Calculated properties

DFT (r2SCAN) predicts that Fe8Co7Ni (space group Pm-3m) has an atomic volume of 11.4 Å^3/atom.
DFT (r2SCAN) predicts that B6Sr (space group Pm-3m) has an atomic volume of 10.5 Å^3/atom.
DFT (r2SCAN) predicts that Ca2YTe3 (space group P-3m1) has an atomic volume of 31.3 Å^3/atom.
DFT (r2SCAN) gives LiN6TaZr3 (space group C2) an atomic volume of 12.4 Å^3/atom.
DFT (r2SCAN) predicts that As2O6Pd (space group P-31m) has an atomic volume of 10.6 Å^3/atom.
PBE0 gives F5HgLu (space group P6_3/m) an atomic volume of 19.8 Å^3/atom.
r²SCAN+rVV10 gives Ca5Y2Te7 (space group I4/mmm) an atomic volume of 30.8 Å^3/atom.
DFT (r2SCAN) gives As2MgSi (space group Pna2_1) an atomic volume of 23.5 Å^3/atom.